First-principles data

BEEF-vdW run on CaAuZn2, (010) film, about 10 Å thick (on the ordered crystal's own axes), with Mg for the outermost Ca (remark: doubtful) finished: density of states within about 0.2 eV of the Fermi level = 0.482 states/eV per atom
r2SCAN+D4 run on ordered CdS0.75Se0.25 (space group Pmmm) finished: volume = 20.8 Å³/atom
PBEsol run on Cu2HgSiS2Se2 (space group Fmm2) finished: volume = 20.4 Å³/atom
PBEsol run on pseudobrookite-type dialuminium titanium pentaoxide, Ta dopant on a Ti site, substituted fraction x = 1/6 (remark: doubtful) finished: substitution energy = 1.81 eV
HSE06 run on Cs4MgP2 (space group R-3m) finished: formation energy = -0.35 eV/atom
r2SCAN run on rock-salt yttrium(III) nitride, Ru dopant on an Y site, 12.5% Ru doping finished: computed widest gap near the Fermi level = 1.042 eV, computed gap between filled and empty levels = 0.000 eV; vs measured: undoped YN (Fm-3m): band gap 1.5 eV
rVV10 run on TaW3Se5Te3 (space group P3m1), Cl dopant on a Se site (site 1 of 5), substituted fraction x = 1/15 finished: substitution energy = 0.56 eV
PBEsol run on YAuCuIn, (110) film, about 10 Å thick, with Pt for the outermost Au finished: mean distance to the nearest neighbour = 2.770 Å, height between the outermost atoms = 7.960 Å, distance from a replaced site to the nearest atom of the rest of the film = 2.710 Å
PET-MAD-S 1.6 (machine-learned potential) run on Zr2TiGe2 (space group P4/mbm) finished: formation energy = -0.86 eV/atom
PBEsol run on Ag4Zn5, (100) film, about 8 Å thick ({110} on the underlying cubic axes) finished: work function = 4.22 eV
N12-SX run on YAlCO (space group P63mc), (11-20) surface, 8.6 Å film finished: electron affinity = 1.53 eV
HSE06 run on HoFe3B2 (space group P6/mmm) finished: computed band gap = 0.00 eV
HSE06 run on RhNiCu2 (space group R-3m) finished: computed band gap = 0.00 eV
rVV10 run on TiMo3Se7Te (space group P1), S dopant on a Se site (site 3 of 7), substituted fraction x = 1/14 finished: substitution energy = -0.49 eV
rVV10 run on WMoVSe6 (space group Cm), 2D form, 2-layer slab finished: net magnetic moment = 0.10 μB/atom
r2SCAN+D4 run on SrAu3Ga2 (space group P6/mmm) (remark: doubtful) finished: density of states within about 0.4 eV of the Fermi level = 0.415 states/eV per atom